Task: estimate the ωB97M-V/C-PCM//B3LYP-D4 result for the aqueous cleavage of the Si-Ge bond of Si(OSiH3)3-GeH3 (a cluster model of SiGe under its native oxide) by F⁻ (3 further explicit waters, etchant at 1 mol/L, associative path) (remark: this method missed its lab check; rough, as its top isn't a saddle; ωB97M-V's barriers for Ge and SiGe are far above those from measured etch rates).
Answer: overall free-energy barrier ΔG‡ (25 °C, largest climb from the reactants or any earlier minimum) 50.9 kJ mol⁻¹ and log₁₀(k_TST/s⁻¹) per bond (25 °C, [etchant] = 1 M) 3.9